Calculated properties

When Al₂MgTe₄ (P4/nbm, tetragonal) is calculated with r2SCAN, the CBM effective mass is 0.14 m0.

When Ge₂Zn₃O₅ (Cm, monoclinic) is calculated with PBEsol, the CBM effective mass is 0.61 m0.

When Ag₂MgSiS₄ (I-4, tetragonal) is calculated with HISS, the CBM effective mass is 0.26 m0.

When IrRbAgKH₆ (F-43m, cubic) is calculated with r2SCAN, the CBM effective mass is 0.74 m0.

When Al₂In₃P₄Sb (Imm2, orthorhombic) is calculated with PBEsol, the CBM effective mass is 0.10 m0.

When SnPtS4 (P3m1) (1 + 1 superlattice) is calculated with LDA (VWN), the CBM effective mass is 0.52 m0.

When GaBa₂SbO₆ (Fm-3m, cubic) is calculated with PBEsol, the CBM effective mass is 0.13 m0.

When Sn₂GeS₃Se₃ (P3m1, trigonal) is calculated with HSE06+D3(BJ), the CBM effective mass is 0.41 m0.